Calculated properties

Within PET-OMAD-S (machine-learned potential), Au2 C3 S2 Se1 (P-1, #2) (remark: doubtful: the cell and its end members may not have kept one structure) is found to have an energy of mixing from Au2C3S3 and Au2C3Se3 in the P-1 structure of 2.431 meV/atom.